{"compound": "trigonal Cs2La2SSe3", "space_group": "P3m1, no. 156", "method": "WC", "ΔE_f [eV atom⁻¹]": -1.96}
{"compound": "Ta3W2Co", "space_group": "P4/mmm", "method": "HSE06 hybrid DFT", "average volume per atom [Å³/atom]": 15.9}
{"compound": "Hg3SSe2", "space_group": "C2/c", "method": "r2SCAN+rVV10", "theoretical E_g [eV]": 1.22}
{"compound": "palmierite-type Ba3Nb2O8", "space_group": "R-3m, no. 166", "method": "r2SCAN+rVV10", "ΔE_f [eV atom⁻¹]": -3.21}
{"compound": "tetragonal Ca2TeO", "space_group": "P4/mmm, no. 123", "method": "r2SCAN meta-GGA", "ρ_calc [g/cm^3]": 3.750, "average nearest-neighbor distance [Å]": 2.915, "mean interatomic distance between oxygen and its 6 nearest neighbouring atoms [Å]": 2.915, "mean interatomic distance between tellurium and its 6 nearest neighbouring atoms [Å]": 2.915}
{"compound": "orthorhombic MoIr", "space_group": "Cmmm, no. 65", "method": "r2SCAN meta-GGA", "ρ_calc [g/cm^3]": 16.04, "average nearest-neighbor distance [Å]": 2.629, "a-axis lattice constant [Å]": 6.544, "unit-cell parameter b [Å]": 6.566, "lattice constant c [Å]": 2.777, "avg. NN distance at the Mo site (11 neighbors) [Å]": 2.734}
{"compound": "BiSbTe5", "space_group": "Cm", "method": "DFT-LDA", "highest phonon frequency at q = 0 for the cell used in the calculation [cm^-1]": 163.1, "formation energy referenced to the C2/m phases of Sb2Te5 and Bi2Te5 [meV atom⁻¹]": 0.770}
{"compound": "tetragonal HfTiSi2S8", "space_group": "I-4m2, no. 119", "system": "-1.5% uniaxial strain along [100]", "method": "DFT (PBEsol)", "average volume per atom [Å³/atom]": 19.5}
{"compound": "orthorhombic Sr2ZnO3", "space_group": "Pnma, no. 62", "system": "-1% biaxial strain in the (100) plane", "method": "r2SCAN meta-GGA", "theoretical E_g [eV]": 3.37}
{"compound": "cubic MnCo2Sn", "space_group": "Fm-3m, no. 225", "method": "MN15-L", "theoretical E_g [eV]": 0.00}
{"compound": "Sn2SiGe2", "space_group": "Imm2", "method": "DFT-LDA", "remark": "doubtful: it includes the strain energy of another functional's geometry", "ΔE_f [eV atom⁻¹]": 0.09}
{"compound": "tetragonal TaTiGe", "space_group": "I4/mmm, no. 139", "method": "MS-PBEl", "DOS within ~0.2 eV of E_F [states/eV per atom]": 0.540}
{"compound": "cubic InNiSb", "space_group": "F-43m, no. 216", "method": "r2SCAN meta-GGA", "average volume per atom [Å³/atom]": 20.0}
{"compound": "FeOsRhGe", "space_group": "F-43m", "method": "MS-PBEl", "DOS within ~0.2 eV of E_F [states/eV per atom]": 0.556, "mean Fermi speed [10⁵ m/s]": 2.992, "spin polarisation in the vicinity of the Fermi level [%]": -47.38, "largest atomic spin magnetic moment [μB]": 3.163}
{"compound": "rhombohedral Mg2ScTaO6", "space_group": "R3, no. 146", "system": "+1.5% biaxial strain in the (0001) plane", "method": "HSE06+BSE", "binding energy of the first direct exciton [eV]": 1.095, "excitation energy of the lowest-lying bright excitonic state [eV]": 5.110, "BSE refractive index at 589 nm": 2.126}
{"compound": "Ga4PAsSb2", "space_group": "Pmm2", "method": "HSEsol", "theoretical minimum direct band gap [eV]": 0.922}